DFT results

CsCuS$_{4}$W (space group I$\bar{4}$); HSE06+D3; computed band gap: 2.7 eV